Computed values

a-Ga-Zn-O (cation ratio Ga:Zn = 2:1), O atom (bonded to 3 Ga; to 3 Ga and 1 Zn without the defect; 3.05 Å from the defect) at an O vacancy holding one H (charge -1; as H on metal; the missing O was bonded to 2 Ga and 1 Zn; nearest metals Ga at 1.7 Å, Zn at 2.0 Å, Ga at 2.5 Å, Zn at 3.0 Å and Ga at 3.1 Å)
functional: r²SCAN
remark: not checked against measurements; a learned potential made the glass; metals trap two of the electrons; without the cell's charged background, about 0.2 eV higher per unit of positive charge; with the core hole its sign may differ
initial-state O 1s binding energy relative to the average for oxygen in the defect-free film: -0.04 eV
initial-state contribution to the O 1s binding energy shift, referenced to the same atom with no defect present: -0.29 eV

α-cristobalite SiO2(101) with 4.9 single silanols per nm², band of the Si-O stretch of O bonded to Hf and Si (mixed with the Hf-O stretch of O bonded to Hf and Si; one mode per cell) at the reacting site after the step Hf-O-H* + AlMe3 → Hf-O-AlMe2* + CH4 (earlier: HfCl4 binds at O-H and loses Cl as HCl, then H2O replaces the grafted group's Cl with OH, releasing HCl (three times)), 1.6 nm² cell
functional: PBEsol
remark: not checked against measurements; the product may have lower forms
absolute IR intensity A per cell (E-field perpendicular to the surface): 220 km/mol

HfO2 on InGa3Zn2O8 (both amorphous), In atom (bonded to 6 O at 2.01 to 2.42 Å; 2.7 Å from the defect's centre; 2.6 Å into the amorphous InGa3Zn2O8 from the interface) at an O vacancy with added N (charge +5; 0.3 Å into the amorphous InGa3Zn2O8 from the interface) in a stack
functional: r2SCAN ΔSCF on HSE06 geometries
remark: atoms' shifts narrowly missed their lab check; one small model of the interface; includes a wider rearrangement of the stack; atoms move off their sites
defect-induced shift in the In 3d binding energy of the same atom: 0.88 eV

the gas-phase ligand exchange Co(EtCp)2 + AlH3 → CoH(EtCp) + AlH2(EtCp)
functional: PW6B95-D3(BJ)//ωB97X-D3(BJ)
remark: not checked against measurements
ΔH≠ at T = 298 K, doublet spin surface, step 2 of 2, relative to separated reactants: -39.0 kJ/mol

a-Ga-Zn-O (cation ratio Ga:Zn = 5:1), O atom (bonded to 3 Ga at 1.78 to 2.09 Å), pristine structure from quench run 3
functional: r²SCAN
remark: such values missed their lab check; a learned potential made the glass
¹⁷O quadrupolar coupling constant C_Q: 5.88 MHz
asymmetry parameter η of the electric field gradient tensor: 0.33

wurtzite AlN (P63mc), Zr_Al–Zr_Al center, charge -1, spin 1/2, about Cs symmetry, nucleus: Al with 4 N at 1.83 to 1.90 Å, 3.25 Å from the atom with the most spin, mean of 2 alike
functional: HSE06
remark: the isotropic part lacks core polarization
²⁷Al principal hyperfine constant A_ii (smallest in magnitude): 17.9 MHz
intermediate-magnitude principal value of the ²⁷Al hyperfine tensor: 18.1 MHz
principal ²⁷Al hyperfine coupling of largest magnitude: 21.5 MHz

bond-breaking attack by aqueous F⁻ on the Si–O bond of the Al-silicate model cluster SiF3–OAl(OH)2(H2O), 3 additional explicit H₂O, etchant at 1 mol L⁻¹, associative reaction path
functional: ωB97M-V/C-PCM//B3LYP-D4
remark: this method missed its lab check; the change with temperature is unreliable; the metal has fewer neighbors than in many solids, so may react far more easily than its film; the metal may hold too few waters; forms with a further bridge, which can be much lower, were left out
log10 of the Eyring rate constant per bond (s⁻¹) at 80 °C and 1 M etchant: 8.2

zinc-blende GaAs (F-43m), O on As's site next to S on As's site, charge +1, spin 1/2, about Cs symmetry, nucleus: Ga with 2 As at 2.48 Å and 1 S at 2.50 Å, with the most spin
functional: HSE06
remark: this charge is never the stable one; the isotropic part lacks core polarization
A_iso(⁶⁹Ga): 2602 MHz
⁶⁹Ga anisotropic hyperfine parameter b (A∥ = a + 2b): 75.6 MHz

unmodified cobalt (0001), ordered monolayer of the alcohol C18H38O (R-OH → RO* + ½ H2, R = octadecyl), molecular coverage 4.76 nm⁻², 1 per periodic cell
functional: rev-vdW-DF2
n(gauche) for the tail bonds: 0 per cell
mean number of surface anchoring bonds: 3 per molecule
average O(molecule)–Co(surface) bond distance: 1.99 Å

F adsorbed on clean ZrN(100), coverage 28.6 nm⁻², reaction HF(g) → F(surface) + 1/2 H2(g), lateral cell area of 0.84 nm²
functional: rev-vdW-DF2//r2SCAN+rVV10
remark: not checked against measurements; a rebuilt layer, which a real surface needn't reach; its electronic state is in doubt; the slab may be too thin
mean energy change of the reaction on going from zero to this coverage: -1.33 eV

HfZrO4 (Pc), Sc_Hf–Sr_Hf center, polar orthorhombic phase, Hf and Zr in alternate (001) planes, charge 0, spin 1/2, about C1 symmetry, nucleus: O with 2 Hf at 2.04 to 2.13 Å and 1 Zr at 2.16 Å, 4.56 Å from the atom with the most spin
functional: DD-PBE0 on HSE06 geometries
remark: a lower, rearranged state exists
¹⁷O Fermi contact term: -2.49 MHz
anisotropic part b of the ¹⁷O hyperfine interaction (A∥ = a_iso + 2b): -2.94 MHz
¹⁷O quadrupolar coupling constant C_Q: 1.42 MHz
net spin within the atom's Voronoi cell: 0.016 electrons

Si(100)-(2×1), with one F on each dimer atom, C atom (bonded to 3 H and N; C-N 1.45 Å; one of 3 alike) of intact adsorbed HfCp(NMe2)3, coverage 0.85 per nm²
functional: r2SCAN+rVV10
remark: partly dissociated, with a bond stretched by over 18%; at best metastable, as a reacted form is lower
smallest bonded C–H distance: 1.09 Å
d_max(C–H): 1.10 Å
height above the topmost non-hydrogen atom of the adsorbate-free surface: 3.0 Å

zinc-blende GaP (F-43m), O_P–O_P center, charge -2, C1 symmetry, local vibrational mode: the 5th highest of 5, in a phonon gap
functional: r²SCAN
remark: the cell may be too small
tilt of the mode eigenvector from a ⟨110⟩ axis on the defect's O lying farther from its nearest Ga: 14 deg

unmodified iridium (111), ordered monolayer of the sulfonic acid C6H6O3S (R-SO3H → RSO3* + ½ H2, R = phenyl), molecular coverage 4.49 nm⁻², 2 per periodic cell
functional: rev-vdW-DF2
remark: this kind of calculation missed its lab check
monolayer thickness d between the uppermost atoms of the uncoated substrate and of the molecules, neglecting H: 7.2 Å

rock-salt MgO, point defect Hg_Mg, charge +2, spin 1, about Oh symmetry, nucleus: Mg with 6 O at 2.03 to 2.13 Å, 4.29 Å from the atom with the most spin, mean of 6 alike
functional: PBEsol on HSE06 geometries
²⁵Mg quadrupolar coupling constant C_Q: 1.59 MHz
net spin within the atom's Voronoi cell: 0.007 electrons

the gas-phase protolysis ScBr3 + H2O2 → Sc(OOH)Br2 + HBr
functional: collision-limit rate theory on r2SCAN-D4//ωB97X-D3(BJ)
remark: the same calculation in ωB97M-V missed its lab check on rates; no saddle was found, and the real rate may be far lower
common logarithm of an upper bound on the second-order rate coefficient in cm³ molecule⁻¹ s⁻¹ at 100 °C in the infinite-pressure limit: -9.4
common logarithm of an upper bound on the second-order rate coefficient in cm³ molecule⁻¹ s⁻¹ at 200 °C in the infinite-pressure limit: -9.3
common logarithm of an upper bound on the second-order rate coefficient in cm³ molecule⁻¹ s⁻¹ at 300 °C in the infinite-pressure limit: -9.3
common logarithm of an upper bound on the second-order rate coefficient in cm³ molecule⁻¹ s⁻¹ at 400 °C in the infinite-pressure limit: -9.3

hexagonal GaN, Fe_Ga–S_N center, charge state 0, Cs symmetry
functional: HSE06 at r2SCAN's lattice
average distance between the defect S atom and 3 neighboring Ga atoms: 2.234 Å

polar orthorhombic (Pca21) ZrO2 with Tm on 6.25% of the cation sites and compensating vacancies on 1.56% of the O sites, stress-free, one quasi-random Zr30Tm2O63 cell, uniform polarization reversal through the tetragonal structure
functional: LDA
remark: the same calculation in r2SCAN+rVV10 missed its lab check; real films switch at far lower fields
intrinsic coercive field from the maximum slope of the switching path, forward: 8.7 MV/cm
homogeneous-switching coercive field from the path's steepest slope, backward: 8.2 MV/cm

gas-phase dissociative electron attachment e⁻ + Y(NMe2)2(OH) → Y(NMe2)2 + OH⁻
functional: ωB97M-V//ωB97X-D3(BJ)
remark: not checked against measurements
thermochemical reaction threshold ΔE(0 K): 3.74 eV

Al(CH3)3 adsorbed on Al/Ni-terminated NiAl(110) precovered with 2.4 dmap per nm², 1.64 nm² cell, dmap: 1-dimethylamino-2-propoxide
functional: rev-vdW-DF2
remark: the layer has a lower arrangement that the search missed
net Bader charge of the adsorbate: 0.00 e
work function shift upon adsorption: 0.05 eV
wavenumber of the stiffest harmonic adsorbate mode: 3008 cm^-1

P_In point defect near the interface of a coherent In0.5Ga0.5As epilayer on InP(001), 1.0 Å into InP from interface 1, local environment 2 As + 2 P
functional: HSE06
remark: one site in one model; one charge is only metastable; this method missed its lab check
Franck–Condon (vertical) charge transition level, +1 → 0, above the In0.5Ga0.5As valence band edge: 0.78 eV
reorganization energy in the final charge state, q = +1 → 0: 0.20 eV
Franck–Condon (vertical) charge transition level, 0 → +1, above the In0.5Ga0.5As valence band edge: 0.32 eV
reorganization energy in the final charge state, q = 0 → +1: 0.26 eV
mass-weighted atomic displacement on charge capture or emission, ΔQ (+1/0): 5.3 amu^½ Å

otherwise clean Si(001)-(2×1) with a Ge top layer, reaction GeH3* → GeH2* + H* (decomposition of an adsorbed fragment; the group's H moves to a surface Ge atom that is three or more bonds from its site, and its Ge atom bonds to a surface Ge atom that is two bonds from its site) at the two atoms of one dimer (Ge-GeH3 and Ge-H), 2.36 nm² slab cell
functional: rev-vdW-DF2//r2SCAN+rVV10
remark: r2SCAN+rVV10 missed its lab check on barriers; a state with two lone dangling bonds may have a lower, spin-polarized form
activation energy: 0.86 eV
reverse activation energy: 0.58 eV

4-atom Nb cluster on the Al(111) surface, lowest-energy structure found, unreacted with the surface
functional: PBEsol
remark: the same calculation in r2SCAN+rVV10 missed its lab check; rests on an intact structure that is metastable against reacting with the surface; the program warned about an electronic state
cohesive energy per atom of the adsorbed cluster, including its bonding to the surface, vs. free atoms (positive = bound): 6.10 eV

a single Bi adatom on bare wurtzite ZnO(10-10), unreacted with the surface
functional: PBEsol
remark: the same calculation in r2SCAN+rVV10 missed its lab check
energy required to remove the adatom from the surface to vacuum as a free atom: 1.65 eV